Computed values

Compound, Symmetry, Case, Method, V/N [Å^3/atom]
MoRu, P-6m2, -1.2% biaxial strain in the (0001) plane, LDA, 14